Simulation summary

When TiNb2Pt4Al in R-3m (fixed TiNb2Ru4Al cell) is calculated with optB88-vdW, the density of states within about 0.2 eV of the Fermi level is 0.727 states/eV per atom.
We ran PBEsol on In2AlSe4 in I-4 and found that its density of states within about 0.2 eV of the Fermi level is 0.330 states/eV per atom.
We ran HSE06 on Co3CuIn2 in P3m1 and found that its density of states within about 0.2 eV of the Fermi level is 0.240 states/eV per atom, its spin polarisation near the Fermi level is 3.82 % and its largest spin moment on one atom is 2.307 μB.
When Co3Zn in R-3m is calculated with LDA, the density of states within about 0.2 eV of the Fermi level is 1.008 states/eV per atom, the mean Fermi velocity is 2.934 10⁵ m/s, the spin polarisation near the Fermi level is -56.11 % and the largest spin moment on one atom is 1.593 μB.
We ran GAM on Ag2Si3 in P63/mmc and found that its density of states within about 0.2 eV of the Fermi level is 0.366 states/eV per atom.
We ran r²SCAN+SOC on LaNi2Sb2 in I4/mmm and found that its density of states within about 0.2 eV of the Fermi level is 0.385 states/eV per atom.
When Ir5CoAl4 in P4/mmm (at 5 GPa) is calculated with PBEsol, the density of states within about 0.2 eV of the Fermi level is 0.515 states/eV per atom, the spin polarisation near the Fermi level is -58.35 % and the largest spin moment on one atom is 1.942 μB.
We ran PBEsol on WAs2 in I4/mcm (fixed WSb2 cell) and found that its density of states within about 0.2 eV of the Fermi level is 0.726 states/eV per atom.